According to r2SCAN ΔSCF, a Zn atom (with a share of the trapped electrons; neighbours O at 1.96, 2.02 and 2.04 Å; nearest metal In at 2.55 Å; 2.52 Å from the defect) at an O vacancy holding one H (charge -1; as H on metal; the missing O was bonded to 4 Zn; nearest metals Zn at 1.9 Å, Zn at 1.9 Å, Zn at 2.0 Å, Zn at 2.5 Å and In at 3.0 Å) in amorphous ternary oxide containing indium and zinc in a mole ratio of 1 to 5 (remark: not checked against measurements; a learned potential made the glass; it may ionize in a larger cell; metals trap two of the electrons, and in HSE06 such forms are almost never as stable as charge +1; without the cell's charged background, about 0.2 eV higher per unit of positive charge) has a Zn 2p core-level shift (CLS) from the mean Zn binding energy in the pristine film of 0.17 eV.
At the rev-vdW-DF2 level, the reaction ScCp3* → ScCp2* + (Cp)* on Sc/Si-terminated ScSi(010) (axes c < a < b) (remark: this method puts whole depositions too far uphill; an adsorbate's ring lies on the surface, and has nearly left its metal) shows a reaction energy relative to isolated adsorbed species, without coadsorbate interactions of -1.10 eV.
According to rev-vdW-DF2, a 3-atom Mn cluster on β-Si3N4(10-10) with 4.5 NH2 and 4.5 NH per nm² (lowest form found, unreacted with the surface) (remark: the same calculation in r2SCAN+rVV10 missed its lab check; may include a change of the surface itself) has a cluster binding energy per atom vs. separated adatoms on the surface (positive = bound) of 0.72 eV, an energy required to detach a single atom from the cluster onto the bare surface as an isolated adatom of 1.33 eV and an average binding energy per atom of the supported cluster, free-atom reference (positive = bound) of 1.34 eV.
At the HSE06-D3(BJ)//r2SCAN+rVV10 level, the reaction OH* + EtSH → SEt* + H2O (surface group's replacement) on amorphous InGaZnO4 with 6.9 OH per nm² (1.16 nm² cell) (remark: one patch of a glass that a learned potential made) shows a computed pre-reaction bandgap of the thin slab with surface states included of 3.01 eV, an energy of the slab's highest occupied state with respect to vacuum prior to reaction of -6.69 eV, a slab LUMO energy relative to vacuum before the reaction step of -3.68 eV and a computed thin-slab band gap including surface states at the transition state of 3.04 eV.